First-principles data

HfPb$_2$Si$_3$N$_8$ (space group C2, monoclinic) / PBE (remark: doubtful: it includes the strain energy of another functional's geometry) / formation enthalpy -0.25 eV atom⁻¹
zinc-blende SnC (110), d$_{slab}$ = 7.2 Å, hydrogen termination / WC (remark: doubtful: it includes the strain energy of another functional's geometry) / surface formation energy with respect to the bulk and H$_2$ molecules -0.283 J m⁻²
InAlO$_3$ (space group C2/m, monoclinic) / PBE / formation enthalpy -2.24 eV atom⁻¹
B1 SrS, point defect N$_{\mathrm{S}}$, 1 in every 27 substituted / r²SCAN+D3(BJ) / total magnetization of the cell 1 μB / largest local spin magnetic moment μ$_{spin}$ 0.874 μB
TaMoS$_4$ (space group P$\bar{6}$m2, hexagonal), point defect W$_{\mathrm{Mo}}$, 1 in every 4 substituted / PBE+D3(BJ) / a 3.228 angstrom / lattice parameter c 12.02 angstrom / ⟨d$_{NN}$⟩ (dopant site, 6-fold coordination) 2.415 angstrom / atomic volume change ΔΩ/Ω$_0$ 0.091 %
NbOBrI (space group C2, monoclinic) / HSE06 / calculated bandgap 1.77 eV
NiRu (110) (space group P4/mmm, tetragonal), 5.4 Å slab / PET-OMat-S (machine-learned potential) / surface energy 2.48 J m⁻²
PtHg$_2$GaPb$_2$ (11$\bar{2}$0) (space group R$\bar{3}$m, rhombohedral), 4.7 Å slab / r2SCAN / mean density of states in a window of roughly ±0.2 eV centred on E$_F$ 0.516 states/eV per atom
MoNbS$_2$Se$_2$ (space group P$\bar{6}$m2, hexagonal), point defect Cl$_{\mathrm{Se}}$, 25% Cl-doped / PBE+D3(BJ) / mean density of states in a window of roughly ±0.4 eV centred on E$_F$ 0.607 states/eV per atom
InGaSSe (space group P3m1, trigonal), nanosheet, 4 layers thick / LDA / electron affinity 5.11 eV
GaAlAsSb (11$\bar{2}$0) (space group P3m1, trigonal), 10.6 Å slab / PBE / electron affinity 3.93 eV
BaCaTi$_2$O$_6$ (space group P4/mmm, tetragonal) / MACE-MPA-0 (machine-learned potential) / volume per atom 12.4 A^3/atom